According to HSE06 with spin-orbit coupling, Cd2ZnTe3 (Cc) has a band gap with spin-orbit coupling in HSE06 of 1.46 eV, a spin splitting at the valence edge in HSE06 of 0.000 meV, a linear coefficient of the valence edge's spin splitting in HSE06 of 0.04 eV Å, a share of Rashba's pattern in the valence edge's spins in HSE06 of 0.00 %, a spin splitting at the conduction edge in HSE06 of 0.000 meV and a linear coefficient of the conduction edge's spin splitting in HSE06 of 0.01 eV Å.